Computed values

Calculations on a surface Ta atom (bonded to 5 N, and to O of the adsorbate; 0.6 Å below the adsorbate-free surface's top heavy atom; one of 2 alike) beside reacted HCOOH (split into CHO2 (on Ta) and H (on N)) on uncovered, distorted (100) face of TaN in its cubic phase (coverage 0.65 per nm²) with r2SCAN+rVV10 (remark: the thin slab distorts; the surface is metastable, as it has a lower form; other products may be lower) yield a shortest bond length Ta-N of 2.21 Å, a longest bond length Ta-N of 2.33 Å and a bond length Ta-O (to the adsorbate) of 2.15 Å.